DFT results

According to DD-PBE0 on HSE06 geometries, C-site P adjacent to Si-site vanadium in 4H-SiC (P6_3mc) (4H polytype, charge 0, spin 1, on the quasi-cubic site of C and the quasi-cubic site of Si, about C3v symmetry, nucleus: Si with 4 C at 1.84 to 1.93 Å, 2.69 Å from the atom with the most spin, mean of 3 alike) (remark: the isotropic part lacks core polarization) has an isotropic ²⁹Si hyperfine coupling a of -16.0 MHz and an axial ²⁹Si hyperfine coupling b (A∥ = a + 2b) of -0.62 MHz.